Computed values

crystal, space group, theory, remark, ΔH_f [eV per atom]
CsRbK2CuAs2, "R3m, No. 160", MACE-MPA-0 (machine-learned potential), -, -0.36
CaZnBr2, "R-3m, No. 166", MS-PBEl, doubtful: it relaxed to a cell whose proportions differ from the given one's by over 8%, -1.30
RbSbF6, R-3, HSE06 hybrid DFT, -, -2.67
ZnHgWO4, Cc, r²SCAN+rVV10, -, -1.75
MnVCo6Si4, "C2/m, No. 12", GGA-PBEsol, -, -0.46
SnMoS4, Cm, DFT-LDA, -, -0.50
HfAuGa, F-43m, RPA@r²SCAN, -, -0.46
In3Ga3As2Sb4, P3m1, SevenNet-l3i5 (machine-learned potential), -, -0.15
TiCo4Cu3, "I4/mmm, No. 139", SOGGA, -, 0.03
TaAg2Cu3, P4mm, SCAN, doubtful: it includes the strain energy of another functional's geometry, 0.14
Na4HgP2, R-3m, DFT-LDA, -, -0.37
Ag2ZnSiS2Se2, "Fmm2, No. 42", PET-OMAD-S (machine-learned potential), -, -0.40
CsRbSc2O4, "P-6m2, No. 187", N12, doubtful: it includes the strain energy of another functional's geometry, -2.52
MgZnCuInS4, "I-4, No. 82", PET-OMat-S (machine-learned potential), -, -0.80
KBaBi, "F-43m, No. 216", r2SCAN meta-GGA, -, -0.89
Rb2K2OBr2, "I4/mmm, No. 139", GGA-PBEsol, -, -1.54